r2SCAN gives Zr6FeSn2 (space group P-62m) a site magnetic moment (max.) of 1.81 μB, a saturation magnetization of 0.00 T, an abs((N_↑ − N_↓)/(N_↑ + N_↓)) at EF of 0.0 % and an energetic preference for ferromagnetism over the lowest-lying alternative ordering of -5.7 meV per magnetic atom. a test of r2SCAN+U's magnetic order (no splitting calculated) gives MnBO3 (space group Pnma) a mean altermagnetic spin-splitting energy calculated with the HSE06 hybrid functional of 0.000 eV.